DFT results

| compound | system | method | remark | core-level Si 2p3/2 binding-energy shift (relative to Si bonded to 2 N and 2 C in gaseous SiMe2(NMe2)2) [eV] |
|---|---|---|---|---|
| amorphous SiO2 with 4.1 OH per nm² | Si atom (in a molecule with no bond to the surface; bonded to 2 N and 2 C) of intact adsorbed SiMe2(NMe2)2, coverage 0.69 per nm² | PBEsol ΔSCF on r2SCAN+rVV10 geometries | not checked against measurements; one small patch, and a learned potential made the glass; the surface is metastable, as it has a lower form | 0.91 |